When Br_Se (site 7 of 10) in trigonal ZrSnPt3Se10 [P3m1] (1 in every 30 substituted) is calculated with r2SCAN+rVV10, the density of states within about 0.4 eV of the Fermi level is 0.232 states/eV per atom.